Relaxed structures from a DFT study of these cases:
- cleavage on the (001) plane of Rh2Si (Pnma); Co2Si-type structure, axes b < a < c
- the (001) surface of Rh2Si (Pnma); Co2Si-type structure, axes b < a < c, cut between atomic planes 0.80 Å apart, with Rh outermost on both sides

They can include metastable forms, forms that only their symmetry keeps from distorting, and reference structures, such as a clean host or a free molecule. Many lattices were held, and may come from another functional. Learned potentials proposed many of the starting structures, and made any amorphous part.

The crystal (Rh2Si), relaxed in r2SCAN with the lattice free:
{"group": "Pnma", "cell": {"a": 5.464, "b": 3.922, "c": 7.359}, "sites": [["Rh", "4c", 0.0267, 0.25, 0.8043], ["Rh", "4c", 0.1584, 0.25, 0.4302], ["Si", "4c", 0.2238, 0.25, 0.1066]]}

A slab (24 Rh and 12 Si atoms), relaxed in r2SCAN with the first 10 atoms held:
36
Lattice="3.9216 0 0 0 5.4644 0 0 0 35.4" pbc="T T F"
Si 2.941 1.223 15.064
Rh 2.941 3.598 15.335
Rh 0.98 1.866 16.362
Si 0.98 4.241 16.633
Rh 2.941 0.146 17.289
Rh 2.941 2.878 18.088
Si 0.98 1.509 18.744
Rh 0.98 4.599 19.014
Rh 2.941 0.866 20.042
Si 2.941 3.955 20.312
Rh 0.98 1.629 6.55
Si 2.941 1.135 7.713
Rh 2.941 3.573 7.969
Rh 0.98 1.94 9.091
Si 0.98 4.289 9.195
Rh 2.941 0.145 9.875
Rh 2.941 2.865 10.741
Si 0.98 1.501 11.43
Rh 0.98 4.586 11.627
Rh 2.941 0.858 12.684
Si 2.941 3.949 12.94
Rh 0.98 2.592 13.619
Rh 0.98 5.319 14.406
Rh 0.98 2.587 20.971
Rh 0.98 5.324 21.757
Si 2.941 1.217 22.436
Rh 2.941 3.59 22.692
Rh 0.98 1.853 23.749
Si 0.98 4.233 23.946
Rh 2.941 0.133 24.635
Rh 2.941 2.877 25.501
Si 0.98 1.556 26.181
Rh 0.98 4.672 26.285
Rh 2.941 0.841 27.407
Si 2.941 3.867 27.664
Rh 0.98 4.362 28.826

A slab (24 Rh and 12 Si atoms), relaxed in r2SCAN with the first 8 atoms held:
36
Lattice="3.9216 0 0 0 5.4644 0 0 0 33.5" pbc="T T F"
Rh 0.98 2.586 14.535
Rh 0.98 5.318 15.335
Si 2.941 1.223 15.991
Rh 2.941 3.598 16.261
Rh 0.98 1.866 17.289
Si 0.98 4.241 17.559
Rh 2.941 0.146 18.215
Rh 2.941 2.878 19.014
Rh 2.941 0.939 6.357
Si 2.941 4.055 6.62
Rh 0.98 2.713 7.124
Rh 0.98 5.333 7.926
Si 2.941 1.235 8.635
Rh 2.941 3.627 8.937
Rh 0.98 1.873 9.901
Si 0.98 4.265 10.189
Rh 2.941 0.169 10.862
Rh 2.941 2.874 11.664
Si 0.98 1.513 12.299
Rh 0.98 4.606 12.577
Rh 2.941 0.866 13.615
Si 2.941 3.959 13.879
Si 0.98 1.506 19.671
Rh 0.98 4.598 19.934
Rh 2.941 0.858 20.973
Si 2.941 3.951 21.25
Rh 0.98 2.59 21.886
Rh 0.98 5.296 22.687
Si 2.941 1.2 23.36
Rh 2.941 3.592 23.649
Rh 0.98 1.837 24.613
Si 0.98 4.229 24.915
Rh 2.941 0.131 25.624
Rh 2.941 2.752 26.426
Si 0.98 1.409 26.93
Rh 0.98 4.525 27.193

A slab (24 Rh and 12 Si atoms), relaxed in r2SCAN with the first 10 atoms held:
36
Lattice="3.9216 0 0 0 5.4644 0 0 0 33.8" pbc="T T F"
Si 0.98 1.509 14.265
Rh 0.98 4.599 14.535
Rh 2.941 0.866 15.563
Si 2.941 3.955 15.833
Rh 0.98 2.586 16.489
Rh 0.98 5.318 17.288
Si 2.941 1.223 17.944
Rh 2.941 3.598 18.215
Rh 0.98 1.866 19.242
Si 0.98 4.241 19.513
Rh 2.941 2.738 6.412
Si 0.98 1.525 6.982
Rh 0.98 4.625 7.18
Rh 2.941 0.824 8.26
Si 2.941 3.951 8.414
Rh 0.98 2.596 9.148
Rh 0.98 5.33 9.944
Si 2.941 1.227 10.601
Rh 2.941 3.604 10.842
Rh 0.98 1.87 11.891
Si 0.98 4.247 12.147
Rh 2.941 0.146 12.816
Rh 2.941 2.879 13.602
Rh 2.941 0.146 20.176
Rh 2.941 2.878 20.961
Si 0.98 1.515 21.631
Rh 0.98 4.602 21.886
Rh 2.941 0.872 22.936
Si 2.941 3.959 23.177
Rh 0.98 2.598 23.833
Rh 0.98 5.328 24.63
Si 2.941 1.219 25.364
Rh 2.941 3.556 25.518
Rh 0.98 1.893 26.598
Si 0.98 4.258 26.795
Rh 2.941 0.006 27.366

The crystal (Rh2Si), relaxed in PBEsol with the lattice free:
{"group": "Pnma", "cell": {"a": 5.357, "b": 3.923, "c": 7.401}, "sites": [["Rh", "4c", 0.0264, 0.25, 0.2008], ["Rh", "4c", 0.1619, 0.25, 0.5697], ["Si", "4c", 0.2167, 0.25, 0.8952]]}

The crystal (Rh2Si), relaxed in RPBE with the lattice free:
{"group": "Pnma", "cell": {"a": 5.531, "b": 3.975, "c": 7.447}, "sites": [["Rh", "4c", 0.0258, 0.25, 0.6955], ["Rh", "4c", 0.1582, 0.25, 0.0703], ["Si", "4c", 0.2236, 0.25, 0.3938]]}
